{"formula": "Sn₄LiKCl₁₀", "sg": "I422, #97", "xc": "MACE-MPA-0 (machine-learned potential)", "mean atomic volume [Å3/atom]": 29}
{"formula": "CaBa₄Te₅", "sg": "R-3m, #166", "case": "+1.5% biaxial strain in the (0001) plane", "xc": "DFT (r2SCAN)", "mean atomic volume [Å3/atom]": 42}